Simulation summary

formula & system & theory & remark & oxygen-17 quadrupolar coupling C_Q [MHz] & electric field gradient asymmetry parameter \\
\hline
amorphous InGaZnO4 of low density (5.53 g/cm³) & O atom (bonded to 1 Ga and 3 Zn at 1.92 to 2.08 Å), defect-free, quenched sample 6 & DFT-r2SCAN & such values missed their lab check; a learned potential made the glass & -1.86 & 0.20 \\